crystal  symmetry  method  result  observed
CsIrPtSiAs  Imm2  DFT-r2SCAN  net magnetic moment 0.0 μB/atom  -
wolframite-type magnesium tungsten oxide  P2/c  DFT-r2SCAN  density 6.91 g/cm³; energy above competing phases -99 meV/atom; cohesive energy 6.15 eV/atom  density 6.89 g/cm³